Crystal & Symmetry & System & Method & Universal-potential MD activation energy Q for silver diffusion in the ideal crystal [eV] \\
\hline
Cs₂Ag₂SnS₄ & P2/c & element: Ag, temperature: 600, vacancies: 0 & PET-MAD, by classical dynamics & 0.93 \\